Formula  Symmetry  Functional  Remark  Result
Ti₃SiC₂/BeTe(001) Schottky contact  -  r2SCAN with HSE06 band edges  this method failed a lab check: a barrier's change between two contacts on one III–V crystal; this method failed a lab check: a barrier's change between two nitrides or other such compounds on Si or Ge  φBn 0.980 eV; φBp 1.43 eV
B1 LiF(100) on a rhombohedral MoS₂(0001) substrate  -  r2SCAN+rVV10  -  W_sep 0.308 J m-2; minimum interfacial distance 2.96 Å; interface dipole potential -0.0639 eV
Zr3ZnO  Pm-3m  r2SCAN  -  magnetization M 0.00 Bohr magnetons per atom
IrO₂(110)/1L-GaS contact  -  r2SCAN+rVV10 with HSE06 band edges  this method failed a lab check: a barrier's change between two contacts, against spectra  φBn 2.10 eV; φBp 1.17 eV
tetragonal Ni2 Si2 Y1  No. 139  r2SCAN  -  magnetization M 0.00 Bohr magnetons per atom
cubic MgS(100) on a cubic ZnS(100) substrate, coincidence cell 2  -  r2SCAN+rVV10  -  W_sep 1.02 J m-2; minimum interfacial distance 2.54 Å; interface dipole potential -0.797 eV
Ni3Ge on Si(111)  -  r2SCAN with HSE06 band edges  -  φBn 0.598 eV; φBp 0.521 eV
Pm-3m BaSnO3(110) on Fd-3m Y2Ti2O7(110)  -  r2SCAN+rVV10 with HSE06 band edges  -  valence band offset (BaSnO₃ relative to Y₂Ti₂O₇) -0.0667 eV; conduction band offset (BaSnO₃ relative to Y₂Ti₂O₇) -1.98 eV
rhombohedral Sb₂Te₃(0001) on an orthorhombic CsS(101) substrate  -  r2SCAN+rVV10  -  W_sep 0.212 J m-2; minimum interfacial distance 3.83 Å; interface dipole potential 1.71 eV
P42/mnm IrO2(101) on P63mc BeO(10-10)  -  r2SCAN+rVV10  -  minimum interfacial distance 1.59 Å; interface dipole potential -0.0348 eV
C2/m Al2O3(100) on R-3m LiRhO2(10-14)  -  r2SCAN+rVV10  -  W_sep 2.75 J m-2; minimum interfacial distance 1.89 Å; interface dipole potential 0.331 eV
Pm-3m FeRh(100) on Fm-3m CaO(100)  -  r2SCAN+rVV10  -  minimum interfacial distance 2.26 Å; interface dipole potential 1.94 eV